formula, space group, system, method, remark, result
MoSeTe, "P6_3mc, No. 186", -, DFT-LDA, -, heat of formation -0.4 eV/atom
Ti2O, -, "(10-10) film, about 10 Å thick", DFT (PBE), -, lattice constant a 2.980 Å; b-axis lattice constant 4.808 Å; mean nearest-neighbour distance 2.081 Å; geometric thickness (center to center of the outermost atoms) 9.022 Å
orthorhombic nickel monosilicide (110), "Pnma, No. 62", film 8.4 angstroms in thickness, DFT (PBEsol), doubtful: it includes the strain energy of another functional's geometry, surface energy 2.1 J m-2
CsCl-type iron rhodium (110), -, film 12.8 angstroms in thickness, MACE-MPA-0 (machine-learned potential), -, surface energy 1.9 J m-2